DFT results

C2 Rh6 S2 Sc1 (Pm), +1% (100) biaxial strain by GGA-PBEsol => DOS near E_F (about ±0.4 eV) 0.590 states/eV per atom, energy difference ΔE with respect to the unstrained lattice 1.225 meV per atom, mean in-plane stress σ_∥ (positive = tensile) 1.504 GPa